We ran DFT (PBE) on Sc2Sr3S6 in I4/mmm (remark: doubtful: it includes the strain energy of another functional's geometry) and found that its energy of formation is -1.94 eV per atom.

When TaTiSi2 in P-6m2 is calculated with PET-OMAD-S (machine-learned potential), the energy of formation is -0.47 eV per atom.

When Zr3HfSi4S4 in I4mm is calculated with PET-MAD-S 1.6+D3(BJ) (machine-learned potential), the energy of formation is -1.43 eV per atom.

When Ga5P2As3 in Imm2 is calculated with PBE+D3(BJ), the energy of formation is -0.36 eV per atom.

When MoTaN2 in P6_3/mmc is calculated with DFT (PBE), the energy of formation is -0.77 eV per atom.

We ran r2SCAN meta-GGA on W3V2TiN6 in Imm2 and found that its energy of formation is -1.00 eV per atom.

We ran vdW-DF-cx on Mo3VTe8 in Pm (remark: doubtful: it includes the strain energy of another functional's geometry) and found that its energy of formation is -0.28 eV per atom.

We ran r²SCAN+rVV10 on La3YO6 in P3m1 (remark: doubtful: it includes the strain energy of another functional's geometry) and found that its energy of formation is -3.75 eV per atom.

When InYN2 in P4/mmm is calculated with RPBE (remark: doubtful: it includes the strain energy of another functional's geometry), the energy of formation is -0.51 eV per atom.

We ran revTPSS on GaIn2As2Sb in Imm2 (remark: doubtful: it includes the strain energy of another functional's geometry) and found that its energy of formation is -0.15 eV per atom.

We ran DFT-LDA on HfZr2TiNbN5 in Imm2 (remark: doubtful: it includes the strain energy of another functional's geometry) and found that its energy of formation is -1.99 eV per atom.

When Ni2PtFe in Cmmm is calculated with DFT (PBEsol), the energy of formation is -0.08 eV per atom.

We ran DFT (PBE) on Zr2SiGe in P2_1/m and found that its energy of formation is -0.89 eV per atom.

When RhPtO4 in Cmmm is calculated with DFT (PBE) (remark: doubtful: it includes the strain energy of another functional's geometry), the energy of formation is -0.63 eV per atom.

When a 2D sheet of NbScS2Se2 in C2/m (1L nanosheet) is calculated with PBE+D3(BJ), the energy of formation is -1.11 eV per atom.

When Pb3Sn2Ge3Te2Se6 in Cm is calculated with DFT-LDA (remark: doubtful: it includes the strain energy of another functional's geometry), the energy of formation is -0.26 eV per atom.

When MnCrFe8B4Si2 in I4/m is calculated with PET-OMat-S (machine-learned potential), the energy of formation is -0.35 eV per atom.

We ran SCAN on SbAs4P3 in R3m (remark: doubtful: it includes the strain energy of another functional's geometry) and found that its energy of formation is 0.13 eV per atom.

We ran rev-vdW-DF2 on a 2D sheet of Ge2NCl in Pmn2_1 (1L nanosheet) and found that its energy of formation is -0.22 eV per atom.

When TiSiGe in P2/c is calculated with revPBE (remark: doubtful: it includes the strain energy of another functional's geometry), the energy of formation is -0.41 eV per atom.

We ran optB88-vdW on AlScN2 in C2/m (remark: doubtful: it includes the strain energy of another functional's geometry) and found that its energy of formation is -1.76 eV per atom.

When SnGe5 in Imm2 is calculated with DFT (PBEsol), the energy of formation is 0.02 eV per atom.

We ran DFT-LDA on a 2D sheet of Sn3ZrS8 in P2/m (1L nanosheet) (remark: doubtful: it includes the strain energy of another functional's geometry) and found that its energy of formation is -0.73 eV per atom.

We ran DFT-LDA on HfZrTaNb2N5 in Imm2 (remark: doubtful: it includes the strain energy of another functional's geometry) and found that its energy of formation is -1.94 eV per atom.